According to DFT-HSE06, Sn on Ga's site near the interface of amorphous SiO2 on β-Ga2O3(-201) (2.6 Å into the β-Ga2O3 from interface 1) (remark: one site in one model; shallow levels aren't counted) has a stable charge across the gap of β-Ga2O3 of 1 e.